GaHf2Sb3 in P-4m2, No. 115 (at the lattice parameters of Hf2SnSb3) was studied in hybrid DFT (HSE06), where its density of states within about 0.2 eV of the Fermi level equals 0.347 states/eV per atom.